Simulation summary

formula  space group  case  theory  remark  result
Cu (copper)  No. 225  Zn_Cu at the (111) CTB  RPBE on r2SCAN geometries  not checked against measurements  segregation energy (on the site nearest the fault plane, negative if bound) -0.019 eV
amorphous Al2O3 with 7.2 OH per nm²  -  Si3H8 adsorbed, 1.11 nm² cell, gas at 10 Pa  transition-state theory on optB88-vdW//r2SCAN+rVV10  not checked against measurements; includes a surface proton's move; one patch of a glass that a learned potential made; the slab has a lower form  log10 of the equilibrium fractional coverage by the intact molecule, ignoring reactions (250 °C) -4.9
bcc Mo Σ9 (114)[1-10] symmetrical tilt grain boundary containing Mn  -  1.19 solute atoms per nm²  DFT-r2SCAN  this method missed its lab check  segregation energy from its most stable site in bulk Mo (negative if bound) (most stable site) -0.61 eV
Mo substituting for one Al atom at a depth of 4.3 Å in Al/Rh-terminated RhAl(110)  -  -  rev-vdW-DF2  -  height of Mo above the clean surface's top atoms -4.25 Å; displacement of Mo from the lattice site 0.06 Å; distance from Mo to the nearest Rh 2.55 Å; distance from Mo to the nearest Al 2.99 Å; Bader charge of Mo 0.84 e; largest displacement of a host atom 0.10 Å